Calculated properties

- cubic Rb₂MnI₆(111) slab (space group Fm3̄m), 19.2 Å film: r2SCAN+rVV10 E_vac − EF 5.65 eV
- hexagonal TaZn₃ (space group P6₃/mmc), niobium replacing tantalum (Nb_Ta) (site 2 of 2), 1 in 12: WC (remark: doubtful: it includes the strain energy of another functional's geometry) substitutional energy -0.36 eV
- rhombohedral Ta₄Co₃IrGe₄ (space group R3m): MACE-MPA-0 (machine-learned potential) formation energy -0.17 eV atom⁻¹
- tetragonal Zr₂BiO₂ (space group I4/mmm): DFT (PBEsol) (remark: doubtful: it relaxed to a cell whose proportions differ from the given one's by over 8%) mean atomic volume 15.9 Å^3/atom